Calculated properties

C-type Dy$_2$O$_3$, bismuth-on-dysprosium substitution, Wyckoff 8a site, 6-fold coordinated by O, mean neighbour distance 2.28 Å by DD-RSH-CAM => nearest-neighbour distance d$_{NN}$ of Bi (neighbour: O), charge +2 2.09 Å, displacement of Bi from the lattice site in charge state +2 0.00 Å, nearest-neighbour distance d$_{NN}$ of Bi (neighbour: O), charge 0 2.33 Å, displacement of Bi from the lattice site in charge state 0 0.00 Å, nearest-neighbour distance d$_{NN}$ of Bi (neighbour: O), charge -2 2.30 Å, displacement of Bi from the lattice site in charge state -2 0.74 Å